Simulation summary

With binary-encounter-Bethe (BEB) theory on G0W0 levels//ωB97X-D3(BJ), we obtain for gaseous GaMe2(OEt) (name: ethoxodimethylgallium) (remark: not checked against measurements) an electron energy at the peak of the ionization cross section of 77 eV.